Simulation summary

We ran v2-sregTM on the (100) surface of CoPt2Cu (I4/mmm) (3.8 Å film) and found that its computed band gap is 0.00 eV.
As measured, FeB (Pnma) has a band gap of 0 eV (a metal, no gap). When FeB (iron monoboride) (P-6m2) is calculated with HSE, the computed band gap is 0.00 eV.
We ran GGA-PBEsol on Sn2PdLa(100) (Cmcm) (6.7 Å film) and found that its computed band gap is 0.00 eV.
When the (10-10) surface of HfPtGe (P-62m) (17.4 Å film) is calculated with HSE, the computed band gap is 0.00 eV.
We ran HISS on Ag5La4Sr(110) (P4/mmm) (10.7 Å film) and found that its computed band gap is 0.00 eV.
We ran HISS on Sc3AsSe (P21/m) and found that its computed band gap is 0.00 eV.
We ran HSE on the (010) surface of BaAu2VSe4 (I222) (7.8 Å film) and found that its computed band gap is 1.76 eV.
When the (100) surface of HfTi2N (Cmmm) (6.8 Å film) is calculated with HSE, the computed band gap is 0.00 eV.